DFT results

Q: What does PET-OMat-S (machine-learned potential) give for Fe₃PtPdNi₇ (#69) (Fmmm order with 80% unlike pairs)?
A: The energy relative to the Pmm2 ordering is -1.541 meV atom⁻¹.

Task: estimate the HSE06 hybrid DFT result for ordered In₀.₂₅Al₀.₇₅As (#7).
Answer: energy relative to the Pmm2 ordering 0.947 meV atom⁻¹

Q: What does r2SCAN+rVV10 give for Ti2SSe3 (P21/m) (remark: doubtful: it includes the strain energy of another functional's geometry)?
A: The energy relative to the Pmm2 ordering is -4.953 meV atom⁻¹.

Task: estimate the vdW-DF-cx result for MoCu₃RuNi₃ (#8) (remark: doubtful: it includes the strain energy of another functional's geometry).
Answer: energy relative to the Pmm2 ordering -68.26 meV atom⁻¹

Task: estimate the r2SCAN meta-GGA result for CdHgSSe (I-4m2).
Answer: energy relative to the Pmm2 ordering -0.977 meV atom⁻¹

Task: estimate the DFT (PBEsol) result for ordered Mg₀.₅Hg₀.₂₅Zn₀.₂₅Se₀.₂₅Te₀.₇₅ (#6).
Answer: energy relative to the Pmm2 ordering -21.98 meV atom⁻¹

Q: What does MS-B86bl give for MnFe₃B₄ (#15) (remark: doubtful: it includes the strain energy of another functional's geometry)?
A: The energy relative to the Pmm2 ordering is 4.869 meV atom⁻¹.

Task: estimate the HSE06 hybrid DFT result for Mo3VS8 (Cmcm) (remark: doubtful: it includes the strain energy of another functional's geometry).
Answer: energy relative to the Pmm2 ordering 6.231 meV atom⁻¹

Q: What does HSE06 hybrid DFT give for Al₂In₂NPAs₂ (#39) (remark: doubtful: it includes the strain energy of another functional's geometry)?
A: The energy relative to the Pmm2 ordering is -45.34 meV atom⁻¹.

Task: estimate the HSE06 hybrid DFT result for In4P2BiSb (Pm) (Pm order with 50% unlike pairs) (remark: doubtful: it includes the strain energy of another functional's geometry).
Answer: energy relative to the Pmm2 ordering 1.515 meV atom⁻¹

Task: estimate the DFT (PBEsol) result for PbSnTe₂ (#47).
Answer: energy relative to the Pmm2 ordering 0.037 meV atom⁻¹

Q: What does HSE06 hybrid DFT give for MgZnHg2SeTe3 (Pm)?
A: The energy relative to the Pmm2 ordering is -4.912 meV atom⁻¹.

Task: estimate the r2SCAN meta-GGA result for CoRuNi₂ (#25) (P4mm order) (remark: doubtful: it includes the strain energy of another functional's geometry).
Answer: energy relative to the Pmm2 ordering 8.073 meV atom⁻¹

Q: What does r2SCAN meta-GGA give for AlGaS₂Te (#44)?
A: The energy relative to the Pmm2 ordering is -0.009 meV atom⁻¹.

Task: estimate the HSE06 hybrid DFT result for CaSnCd2O4 (Aem2) (remark: doubtful: it includes the strain energy of another functional's geometry).
Answer: energy relative to the Pmm2 ordering -7.020 meV atom⁻¹

Task: estimate the DFT (PBEsol) result for ordered HgGeSe₀.₅S₀.₅ (#11).
Answer: energy relative to the Pmm2 ordering -3.789 meV atom⁻¹